DFT results

(10-10) slab in vacuum with 6 cation layers cleaved from bulk wurtzite ZnO (space group P6_3mc), (2×1) surface supercell, unpassivated, 1 Ga_Zn + 1 N_O per 34 Å², dopants in the top cation layer by one-shot HSE06 on r2SCAN+rVV10 orbitals and geometries (remark: the same calculation in r2SCAN+rVV10 missed its lab check) => E(Ga at site) − E(Ga at mid-film), negative if favorable -0.786 eV per Ga